Au(Cd) in zinc-blende CdTe [F4̄3m] (charge -1, atom: Te with 1 Au at 2.75 Å and 3 Cd at 2.81 Å, 2.7 Å from the defect) was studied in HSE06 ΔSCF on r2SCAN geometries (remark: such values missed their lab check, which had only other elements), where its ΔBE(Te 3d) vs. defect-free bulk equals -0.44 eV.